- wurtzite GaN with Gd on 16.7% of the cation sites, (0001) film at +1% biaxial strain, one quasi-random Ga40Gd8N48 cell: r2SCAN+rVV10 effective coordination number of Ga 4.0, average bond length of Ga 1.968 Å, effective coordination number of Gd 4.0, average bond length of Gd 2.255 Å, effective coordination number of N 3.7, average bond length of N 1.987 Å
- wurtzite GaN with B on 16.7% of the cation sites, (0001) film at -1% biaxial strain, one quasi-random Ga40B8N48 cell: r2SCAN+rVV10 effective coordination number of Ga 4.0, average bond length of Ga 1.924 Å, effective coordination number of B 3.8, average bond length of B 1.615 Å, effective coordination number of N 3.3, average bond length of N 1.818 Å
- layered hexagonal (held flat) GaN with Sc on 33.3% of the cation sites, clamped to the wurtzite phase's (0001) plane at +2% biaxial strain, one quasi-random Ga32Sc16N48 cell: r2SCAN+rVV10 effective coordination number of Ga 3.4, average bond length of Ga 1.924 Å, effective coordination number of Sc 4.3, average bond length of Sc 2.085 Å, effective coordination number of N 3.6, average bond length of N 1.971 Å
- polar orthorhombic (Pca21) ZrO2 with Ga on 12.5% of the cation sites and compensating vacancies on 3.12% of the O sites, (001) film at 0% biaxial strain, one quasi-random Zr28Ga4O62 cell: r2SCAN+rVV10 (remark: the polar phase is strongly distorted) effective coordination number of Ga 5.1, average bond length of Ga 1.956 Å, effective coordination number of Zr 6.3, average bond length of Zr 2.129 Å, effective coordination number of O 3.2, average bond length of O 2.105 Å
- zinc blende Al0.67Sc0.33N with Ga on 50% of the cation sites, stress-free, one quasi-random Ga24Sc16Al8N48 cell: r2SCAN+rVV10 effective coordination number of Ga 4.0, average bond length of Ga 1.963 Å, effective coordination number of Sc 4.0, average bond length of Sc 2.074 Å, effective coordination number of Al 4.0, average bond length of Al 1.908 Å
- zincblende GaN with 25% La cation substitution, zero stress, one Ga₃₆La₁₂N₄₈ special quasirandom structure (SQS): r2SCAN+rVV10 effective coordination number of Ga 3.9, average bond length of Ga 1.974 Å, effective coordination number of La 4.0, average bond length of La 2.357 Å, effective coordination number of N 3.3, average bond length of N 1.995 Å
- layered hexagonal (held flat) GaN with Y on 33.3% of the cation sites, clamped to the wurtzite phase's (0001) plane at -3% biaxial strain, one quasi-random Ga32Y16N48 cell: r2SCAN+rVV10 effective coordination number of Ga 3.2, average bond length of Ga 1.873 Å, effective coordination number of Y 4.1, average bond length of Y 2.227 Å, effective coordination number of N 2.8, average bond length of N 1.921 Å
- wurtzite GaN co-doped with Mg (16.7% of cation sites) and Ta (8.33% of cation sites), zero stress, one Ga₃₆Mg₈Ta₄N₄₈ special quasirandom structure (SQS): r2SCAN+rVV10 effective coordination number of Ga 3.9, average bond length of Ga 1.948 Å, effective coordination number of Mg 4.0, average bond length of Mg 2.049 Å, effective coordination number of Ta 4.0, average bond length of Ta 1.945 Å
- boron-doped GaN, hexagonal BN-like polymorph with planarity enforced, 2.08% cation-site doping, zero stress, one Ga₄₇BN₄₈ special quasirandom structure (SQS): r2SCAN+rVV10 effective coordination number of Ga 3.4, average bond length of Ga 1.924 Å, effective coordination number of B 3.0, average bond length of B 1.525 Å, effective coordination number of N 3.3, average bond length of N 1.898 Å
- wurtzite GaN with Mg on 25% of the cation sites and Hf on 25% of the cation sites, stress-free, one quasi-random Ga24Mg12Hf12N48 cell: r2SCAN+rVV10 effective coordination number of Ga 3.9, average bond length of Ga 1.959 Å, effective coordination number of Mg 3.9, average bond length of Mg 2.074 Å, effective coordination number of Hf 3.9, average bond length of Hf 2.047 Å
- ZB GaN with O at 12.5% of the anion sites and charge-balancing vacancies at 4.17% of the cation sites, Ga₄₆N₄₂O₆ periodic cell, no epitaxial constraint, relaxed lattice: r2SCAN+rVV10 effective coordination number of Ga 4.0, average bond length of Ga 1.934 Å, effective coordination number of N 3.9, average bond length of N 1.938 Å, effective coordination number of O 3.0, average bond length of O 1.898 Å
- zb-GaN:Zn,Zr with Zn on 25% and Zr on 25% of cation sites, zero stress, one Ga₂₄Zn₁₂Zr₁₂N₄₈ special quasirandom structure (SQS): r2SCAN+rVV10 effective coordination number of Ga 3.9, average bond length of Ga 1.957 Å, effective coordination number of Zr 4.0, average bond length of Zr 2.064 Å, effective coordination number of Zn 3.9, average bond length of Zn 2.040 Å
- wurtzite GaN doped with 33.3% Lu on the cation sites, (0001) film, +3% biaxial strain, one Ga₃₂Lu₁₆N₄₈ SQS: r2SCAN+rVV10 effective coordination number of Ga 3.9, average bond length of Ga 1.990 Å, effective coordination number of Lu 4.1, average bond length of Lu 2.201 Å, effective coordination number of N 3.7, average bond length of N 2.037 Å
- layered hexagonal (held flat) GaN with Gd on 8.33% of the cation sites, clamped to the wurtzite phase's (0001) plane at -3% biaxial strain, one quasi-random Ga44Gd4N48 cell: r2SCAN+rVV10 effective coordination number of Ga 3.2, average bond length of Ga 1.861 Å, effective coordination number of Gd 3.9, average bond length of Gd 2.247 Å, effective coordination number of N 3.0, average bond length of N 1.865 Å
- zincblende GaN with 8.33% Y cation substitution, zero stress, one Ga₄₄Y₄N₄₈ special quasirandom structure (SQS): r2SCAN+rVV10 effective coordination number of Ga 4.0, average bond length of Ga 1.953 Å, effective coordination number of Y 4.0, average bond length of Y 2.196 Å, effective coordination number of N 3.9, average bond length of N 1.961 Å
- nonpolar layered hexagonal GaN in which the layers are held flat, beryllium substitutes for 18.8% of the cations and 6.25% of the nitrogen sites are left empty to compensate, zero stress, one Ga₃₉Be₉N₄₅ special quasirandom structure (SQS): r2SCAN+rVV10 effective coordination number of Ga 3.8, average bond length of Ga 1.951 Å, effective coordination number of Be 2.9, average bond length of Be 1.720 Å, effective coordination number of N 3.5, average bond length of N 1.888 Å